NaSc2NbO6 [#99] / GGA-PBE (remark: doubtful) / directionally averaged hole effective mass (harmonic mean) 1.671 m₀
CdV2O6 [C2/m] / SCAN (remark: doubtful) / directionally averaged hole effective mass (harmonic mean) 3.760 m₀
HfSnPt2S8 [C2/m] / GGA-PBEsol / directionally averaged hole effective mass (harmonic mean) 0.890 m₀
NaInTe2 [#140] / GGA-PBE / directionally averaged hole effective mass (harmonic mean) 0.505 m₀
GaAlBN3 [#156], at 6 GPa / GGA-PBEsol / directionally averaged hole effective mass (harmonic mean) 0.656 m₀
ordered Zn0.5Cd0.5WO4 [#3], +1.6% uniaxial strain along [100] / r²SCAN (remark: doubtful) / directionally averaged hole effective mass (harmonic mean) 1.185 m₀
CdInAlO4 [#160] / GGA-PBEsol / directionally averaged hole effective mass (harmonic mean) 2.561 m₀ / isotropic shear modulus μ (Hill approximation) 38.64 GPa / polycrystalline Young's modulus (Hill) 107.4 GPa / C11 217.5 GPa / C12 121.8 GPa
LuTaO4 (lutetium orthotantalate) [#65] / GGA-PBE / directionally averaged hole effective mass (harmonic mean) 3.287 m₀ / isotropic shear modulus μ (Hill approximation) 88.01 GPa / polycrystalline Young's modulus (Hill) 227.5 GPa